First-principles data

Crystal; Space group; System; Theory; Computed Eg^dir [eV]
Bi1 Br1 S1; -; two-dimensional (2D) nanosheet; HSE06; 2.568
C1 Pb1 S1 Si1; -; two-dimensional (2D) nanosheet; PBEsol; 0.575
α-quartz-type GaAsO4; -; +2% biaxial strain parallel to (0001), zero out-of-plane strain; HSE06@PBE; 4.921
In4Se3S; P3m1; -; GW (G0W0 from PBE); 1.080